Crystal  Space group  Case  Method  Result
Au1 Ga1 Se2  #12  -  GGA-PBE  crystallographic density D_x 8.469 g/cm^3; ⟨d_NN⟩ 2.670 Å; unit-cell parameter a 6.736 Å; length of lattice vector b 3.875 Å; c 6.855 Å; conventional unit cell angle β 111.5 °
Ca1 Fe2 O6 Zr1  #155  lattice parameters set to CaAl2ZrO6 values  GGA-PBEsol  ⟨d_NN⟩ 1.933 Å; ⟨d_NN⟩ (Fe site, 6-fold coordination) 1.895 Å
Cd1 S2 Sn1  #123  -  DFT-LDA  density of states within about 0.2 eV of the Fermi energy 0.191 states/eV per atom; Hill-averaged shear modulus G_H 35.11 GPa; aggregate Young's modulus Y (VRH) 91.33 GPa; C11 120.4 GPa; C12 78.88 GPa; C13 29.88 GPa
ordered Hg0.5Zn0.5S  #156  uniaxial strain ∥ [0001]: +0.8%  Stillinger-Weber (force field)  E_strain 0.380 meV/atom; uniaxial tensile stress (negative in compression) 0.671 GPa